{"compound": "SrNi", "space_group": "R-3m", "method": "r²SCAN+rVV10", "exfoliation energy [meV/Å²]": 49.9, "exfoliation energy [meV/atom]": 177, "layer states at Fermi level [per eV per atom]": 0.37, "layer work function [eV]": 2.95, "layer net moment [μB per formula unit]": 0.57}